r2SCAN+rVV10 run on monoclinic rubidium calcium thorium selenide (Rb2CaThSe4) in P2/m finished: occupation n_4p per Rb atom = 6.0, rubidium 4p band centre (filled states only, valence band top at zero) = -10.26 eV, occupation n_6d per Th atom = 2.3, occupation n_5f per Th atom = 0.6, thorium 5f band centre (filled states only, valence band top at zero) = -0.82 eV, occupation n_4p per Se atom = 5.0
DFT-r2SCAN run on Hf2Ag3In2 in C2/m finished: imaginary part of the dielectric constant due to interband transitions at 0.5 eV = 56, imaginary part of the dielectric constant due to interband transitions at 0.75 eV = 48, imaginary part of the dielectric constant due to interband transitions at 1 eV = 34, imaginary part of the dielectric constant due to interband transitions at 1.25 eV = 30, imaginary part of the dielectric constant due to interband transitions at 1.5 eV = 28, imaginary part of the dielectric constant due to interband transitions at 2 eV = 21
r2SCAN+rVV10 run on Y8PTe4S3 in R-3m finished: optical absorption per unit volume of a small spherical particle in water between 400 and 700 nm = 24 μm²/μm³, optical absorption per unit volume of a small spherical particle in water between 700 and 1350 nm = 10 μm²/μm³
r2SCAN+rVV10 run on trigonal Ac2TeSe2 in P-3m1 finished: valence-band hole effective mass within the ab plane = 0.70 m₀, effective hole mass along the crystallographic c axis = 0.37 m₀
DFT-r2SCAN run on tetragonal WFeRu2 intermetallic in P4/mmm finished: N(E_F) including spin-orbit coupling = 0.70 per eV per atom, cohesive energy per atom with spin-orbit coupling (SOC) = 6.03 eV/atom
DFT-r2SCAN run on orthorhombic SrPtZn intermetallic in Pnma finished: shear modulus = 30.0 GPa, Young's modulus E = 79.1 GPa, Poisson's ratio = 0.32, ρ_calc = 8.86 g cm⁻³, B = 72.5 GPa, universal anisotropy index A^U = 0.42
DFT-r2SCAN run on rhombohedral radium gadolinium iridium oxide (Ra4GdIr3O12) in R-3m, Ir-193 Mossbauer data finished: mean isomer shift δ with respect to metallic iridium = -0.60 mm/s
DFT-r2SCAN run on Hf4SnS8 in R-3m finished: E_form = -1.6 eV/atom
r2SCAN+rVV10 run on Li2CaUTe4 in P2/m finished: g(E_F) = 0.24 per eV per atom
r2SCAN+rVV10 run on trigonal potassium calcium praseodymium chloride (KCaPrCl6) in P-31c finished: occupation n_3p per K atom = 6.0, potassium 3p band centre (filled states only, valence band top at zero) = -10.77 eV, occupation n_5d per Pr atom = 1.6, occupation n_3p per Cl atom = 5.6, chlorine 3p band centre (filled states only, valence band top at zero) = -0.91 eV
DFT-r2SCAN run on hexagonal gadolinium rhodium boride (GdRh3B2) in P6/mmm finished: principal component of the electric field gradient at the gadolinium site = 24.0 ×10²¹ V/m², asymmetry parameter of the electric field gradient at Gd = 0.00, magnitude of C_Q(Gd) = 738 MHz, highest pure quadrupole resonance frequency of gadolinium = 369 MHz, principal component of the electric field gradient at the rhodium site = 4.63 ×10²¹ V/m², asymmetry parameter of the electric field gradient at Rh = 0.71
r2SCAN+rVV10 run on orthorhombic sodium manganese scandium telluride (NaMnScTe3) in Cmcm finished: electron DOS mass m_de = 1.9 m₀, conduction band effective density of states N_c at 300 K = 6.5e+19 per cm³, energy separation to the next conduction band of the same spin = 0.00 eV, hole effective mass = 1.0 m₀, hole DOS effective mass = 2.3 m₀, hole effective density of states (Nv) at 300 K = 9e+19 per cm³